Calculated properties

formula	case	theory	remark	C 1s XPS binding energy referred to the vacuum level of the surface before adsorption and calibrated to a single measured peak [eV]
am-SiO2 with a surface OH concentration of 4.1 per nm²	C atom (in a molecule with no bond to the surface; bonded to 3 H and N; one of 6 alike) of intact adsorbed SiH(NMe2)3, θ = 0.69 nm⁻²	r2SCAN ΔSCF on r2SCAN+rVV10 geometries	its lab check passed, but had no case like this; one small patch, and a learned potential made the glass; the surface is metastable, as it has a lower form	291.09